Simulation summary

r2SCAN+rVV10 run on free-standing rutile (P42/mnm) GeO2(110) slab with 4 cation layers, cell: 2×1, cell area: 36 Å², HCl uptake: 2 per face per cell (remark: not checked against measurements; sensitive to the arrangement of H; the k-mesh can miss a band edge) finished: electron affinity from the bulk CBM, averaged over both surfaces = 5.42 eV
HSE06 on r2SCAN+rVV10 geometries run on a free-standing (112) film of 8 cation layers cut from tetragonal (P42/nmc) Hf0.5Zr0.5O2, indexed on a 3.6 × 3.6 × 5.2 Å cell, Hf and Zr in alternate planes, at -1.5% biaxial strain, bare (remark: not checked against measurements; the k-mesh can miss a band edge) finished: electron affinity from the bulk CBM, averaged over both surfaces = 2.05 eV
r2SCAN+rVV10 run on t-ZrO2 (112) slab in vacuum (P42/nmc, 8 cation layers), indexed with a = 3.6 Å, b = 3.6 Å, c = 5.2 Å, no adsorbates (remark: not checked against measurements; it may have no barrier to the lower form; only metastable; the k-mesh can miss a band edge) finished: electron affinity from the bulk CBM, averaged over both surfaces = 2.51 eV
HSE06 on r2SCAN+rVV10 geometries run on a free-standing (010) film of 6 cation layers cut from polar orthorhombic (Pca21) HfO2, polar axis c, with 2 NH3 taken up on each face per 26 Å² cell (remark: not checked against measurements; the lowest empty level may be a vacuum state; sensitive to the arrangement of H; the k-mesh can miss a band edge) finished: mean of the top- and bottom-surface EAs = 0.57 eV